Calculated properties

With r2SCAN+rVV10, we obtain for In-doped monoclinic HfO2 (P21/c) with In on 6.25% of cation sites and charge-compensating vacancies on 1.56% of O sites (epitaxially strained to the (001) plane of the polar phase at -2% biaxial strain, in its own lowest-energy orientation, single Hf30In2O63 SQS) (remark: not checked against measurements) a shortest edge of the pseudocubic cell of 4.928 Å, a middle edge of the pseudocubic cell of 5.127 Å and a longest edge of the pseudocubic cell of 5.346 Å.
With r2SCAN+rVV10, we obtain for antipolar orthorhombic (Pbca) ZrO2 with Ge on 6.25% of the cation sites (clamped to the polar phase's (001) plane at +3% biaxial strain, in its own lowest orientation, one quasi-random Zr30Ge2O64 cell) (remark: not checked against measurements) a shortest edge of the pseudocubic cell of 4.894 Å, a middle edge of the pseudocubic cell of 5.193 Å and a longest edge of the pseudocubic cell of 5.455 Å.
With DFT (LDA), we obtain for tetragonal (P42/nmc) HfO2 with Y on 6.25% of the cation sites and compensating vacancies on 1.56% of the O sites (clamped to the polar phase's (001) plane at 0% biaxial strain, in its own lowest orientation, one quasi-random Hf30Y2O63 cell) (remark: not checked against measurements; the tetragonal cell is distorted, and is tetragonal only on average) a shortest edge of the pseudocubic cell of 4.993 Å, a middle edge of the pseudocubic cell of 5.032 Å and a longest edge of the pseudocubic cell of 5.194 Å.
Calculations on Ga-substituted Pbca Hf0.5Zr0.5O2 (antipolar orthorhombic), Ga/(all cations) = 6.25%, compensating O vacancy site fraction = 1.56% (epitaxially strained to the (111) plane of the polar phase at -1% biaxial strain, in its own lowest-energy orientation, single Hf15Zr15Ga2O63 SQS) with r2SCAN+rVV10 (remark: not checked against measurements) yield a shortest edge of the pseudocubic cell of 4.986 Å, a middle edge of the pseudocubic cell of 5.043 Å and a longest edge of the pseudocubic cell of 5.205 Å.
With DFT (LDA), we obtain for antipolar orthorhombic (Pbca) ZrO2 with Y on 6.25% of the cation sites and Nb on 6.25% of the cation sites (clamped to the polar phase's (001) plane at 0% biaxial strain, in its own lowest orientation, one quasi-random Zr28Y2Nb2O64 cell) (remark: not checked against measurements) a shortest edge of the pseudocubic cell of 4.997 Å, a middle edge of the pseudocubic cell of 5.023 Å and a longest edge of the pseudocubic cell of 5.217 Å.
With hybrid DFT (HSE06), we obtain for monoclinic (P21/c) HfO2 with N on 1.56% of the anion sites and F on 1.56% of the anion sites (stress-free, Hf32O62NF cell) (remark: not checked against measurements) a shortest edge of the pseudocubic cell of 5.134 Å, a middle edge of the pseudocubic cell of 5.174 Å and a longest edge of the pseudocubic cell of 5.307 Å.
Calculations on centrosymmetric orthorhombic Hf0.5Zr0.5O2 (Pbcn) (fully relaxed, single Hf16Zr16O64 SQS) with DFT (r2SCAN) yield a shortest edge of the pseudocubic cell of 4.946 Å, a middle edge of the pseudocubic cell of 5.228 Å and a longest edge of the pseudocubic cell of 5.733 Å.
Calculations on P42/nmc-phase Hf0.5Zr0.5O2 whose cation sites are 18.8% Fe and whose O sites are 4.69% vacant, the vacancies compensating the dopant (fully relaxed, single Hf13Zr13Fe6O61 SQS) with DFT (PBEsol) (remark: not checked against measurements; the tetragonal cell is distorted, and is tetragonal only on average) yield a shortest edge of the pseudocubic cell of 5.050 Å, a middle edge of the pseudocubic cell of 5.075 Å and a longest edge of the pseudocubic cell of 5.130 Å.
Calculations on P42/nmc-phase Hf0.5Zr0.5O2 whose cation sites are 12.5% La and whose O sites are 3.12% vacant, the vacancies compensating the dopant (epitaxially strained to the (111) plane of the polar phase at -2% biaxial strain, in its own lowest-energy orientation, single Hf14Zr14La4O62 SQS) with r2SCAN+rVV10 (remark: not checked against measurements; the tetragonal cell is distorted, and is tetragonal only on average) yield a shortest edge of the pseudocubic cell of 5.148 Å, a middle edge of the pseudocubic cell of 5.164 Å and a longest edge of the pseudocubic cell of 5.167 Å.
Calculations on P42/nmc-phase Hf0.5Zr0.5O2 whose cation sites are 18.8% Sb and whose O sites are 4.69% vacant, the vacancies compensating the dopant (fully relaxed, single Hf13Zr13Sb6O61 SQS) with DFT (LDA) (remark: not checked against measurements; the tetragonal cell is distorted, and is tetragonal only on average) yield a shortest edge of the pseudocubic cell of 5.080 Å, a middle edge of the pseudocubic cell of 5.105 Å and a longest edge of the pseudocubic cell of 5.111 Å.
Calculations on Hf0.5Zr0.5O2 in the antipolar Pbca structure with a cation-site Si doping level of 6.25% (epitaxially strained to the (111) plane of the polar phase at -2% biaxial strain, in its own lowest-energy orientation, single Hf15Zr15Si2O64 SQS) with DFT (r2SCAN) (remark: not checked against measurements) yield a shortest edge of the pseudocubic cell of 4.983 Å, a middle edge of the pseudocubic cell of 5.047 Å and a longest edge of the pseudocubic cell of 5.195 Å.
With DFT (LDA), we obtain for tetragonal P42/nmc Hf0.5Zr0.5O2 with Gd substituting 3.12% of the cation sites and F substituting 1.56% of the anion sites (fully relaxed, single Zr16Hf15GdO63F SQS) (remark: not checked against measurements) a shortest edge of the pseudocubic cell of 5.029 Å, a middle edge of the pseudocubic cell of 5.032 Å and a longest edge of the pseudocubic cell of 5.116 Å.
With DFT (PBEsol), we obtain for Cr-doped monoclinic ZrO2 (P21/c) with Cr on 12.5% of cation sites and charge-compensating vacancies on 3.12% of O sites (fully relaxed, single Zr28Cr4O62 SQS) (remark: not checked against measurements) a shortest edge of the pseudocubic cell of 5.075 Å, a middle edge of the pseudocubic cell of 5.190 Å and a longest edge of the pseudocubic cell of 5.230 Å.
With hybrid DFT (HSE06), we obtain for monoclinic (P21/c) Hf0.5Zr0.5O2 with La on 12.5% of the cation sites, Ce on 6.25% of the cation sites and compensating vacancies on 3.12% of the O sites (stress-free, one quasi-random Hf13Zr13La4Ce2O62 cell) (remark: not checked against measurements) a shortest edge of the pseudocubic cell of 5.236 Å, a middle edge of the pseudocubic cell of 5.265 Å and a longest edge of the pseudocubic cell of 5.373 Å.
With DFT (LDA), we obtain for tetragonal (P42/nmc) ZrO2 with Ti on 9.38% of the cation sites (stress-free, one quasi-random Zr29Ti3O64 cell) (remark: not checked against measurements) a shortest edge of the pseudocubic cell of 5.009 Å, a middle edge of the pseudocubic cell of 5.028 Å and a longest edge of the pseudocubic cell of 5.096 Å.
With DFT (r2SCAN), we obtain for non-polar orthorhombic (Pbcn) HfO2 with Mg on 3.12% of the cation sites and compensating vacancies on 1.56% of the O sites (clamped to the polar phase's (001) plane at -3% biaxial strain, in its own lowest orientation, one quasi-random Hf31MgO63 cell) (remark: not checked against measurements) a shortest edge of the pseudocubic cell of 4.877 Å, a middle edge of the pseudocubic cell of 5.082 Å and a longest edge of the pseudocubic cell of 5.810 Å.
With r2SCAN+rVV10, we obtain for non-polar orthorhombic (Pbcn) HfO2 with Y on 3.12% of the cation sites and Nb on 3.12% of the cation sites (stress-free, one quasi-random Hf30YNbO64 cell) (remark: not checked against measurements) a shortest edge of the pseudocubic cell of 4.910 Å, a middle edge of the pseudocubic cell of 5.207 Å and a longest edge of the pseudocubic cell of 5.715 Å.
Calculations on HfO2 in the antipolar orthorhombic phase, space group Pbca (No. 61) (in-plane lattice fixed to the polar phase's (101) plane at +1% biaxial strain, most stable orientation of this phase) with DFT (PBEsol) (remark: not checked against measurements) yield a shortest edge of the pseudocubic cell of 5.014 Å, a middle edge of the pseudocubic cell of 5.068 Å and a longest edge of the pseudocubic cell of 5.240 Å.
With r2SCAN+rVV10, we obtain for Ca-substituted Pbca HfO2 (antipolar orthorhombic), Ca/(all cations) = 9.38%, compensating O vacancy site fraction = 4.69% (fully relaxed, single Hf29Ca3O61 SQS) (remark: not checked against measurements) a shortest edge of the pseudocubic cell of 5.048 Å, a middle edge of the pseudocubic cell of 5.110 Å and a longest edge of the pseudocubic cell of 5.184 Å.
Calculations on monoclinic Hf0.5Zr0.5O2, space group P21/c, with Ti substituted on 6.25% of the cation sublattice (epitaxially strained to the (111) plane of the polar phase at -1% biaxial strain, in its own lowest-energy orientation, single Hf15Zr15Ti2O64 SQS) with r2SCAN+rVV10 (remark: not checked against measurements; the monoclinic phase is strongly distorted) yield a shortest edge of the pseudocubic cell of 5.040 Å, a middle edge of the pseudocubic cell of 5.151 Å and a longest edge of the pseudocubic cell of 5.364 Å.
Calculations on P42/nmc-phase Hf0.5Zr0.5O2 whose cation sites are 6.25% Y and whose O sites are 1.56% vacant, the vacancies compensating the dopant (epitaxially strained to the (001) plane of the polar phase at 0% biaxial strain, in its own lowest-energy orientation, single Hf15Zr15Y2O63 SQS) with DFT (LDA) (remark: not checked against measurements; the tetragonal cell is distorted, and is tetragonal only on average) yield a shortest edge of the pseudocubic cell of 5.012 Å, a middle edge of the pseudocubic cell of 5.043 Å and a longest edge of the pseudocubic cell of 5.207 Å.
Calculations on tetragonal Hf0.5Zr0.5O2:Ce (P42/nmc, Ce at 6.25% of cations) (epitaxially strained to the (111) plane of the polar phase at +2% biaxial strain, in its own lowest-energy orientation, single Hf15Zr15Ce2O64 SQS) with DFT (PBEsol) (remark: not checked against measurements; the tetragonal cell is distorted, and is tetragonal only on average) yield a shortest edge of the pseudocubic cell of 5.096 Å, a middle edge of the pseudocubic cell of 5.131 Å and a longest edge of the pseudocubic cell of 5.236 Å.
With DFT (PBEsol), we obtain for P42/nmc-phase ZrO2 whose cation sites are 6.25% Dy and whose O sites are 1.56% vacant, the vacancies compensating the dopant (fully relaxed, single Zr30Dy2O63 SQS) (remark: not checked against measurements) a shortest edge of the pseudocubic cell of 5.085 Å, a middle edge of the pseudocubic cell of 5.093 Å and a longest edge of the pseudocubic cell of 5.160 Å.
Calculations on O-deficient monoclinic ZrO2 (P21/c) with 3.12% of O sites vacant and uncompensated (supercell of Zr32O62, σ_ij = 0 for all components) with hybrid DFT (HSE06) (remark: not checked against measurements) yield a shortest edge of the pseudocubic cell of 5.147 Å, a middle edge of the pseudocubic cell of 5.195 Å and a longest edge of the pseudocubic cell of 5.315 Å.